First-principles data

Na<sub>2</sub>Co<sub>3</sub>Au in P6<sub>3</sub>/mmc / PBE / largest local magnetic moment (spin contribution) 1.710 μ_B
Fe<sub>2</sub>SbO<sub>5</sub> in I4<sub>1</sub>/amd / PBEsol / largest local magnetic moment (spin contribution) 3.689 μ_B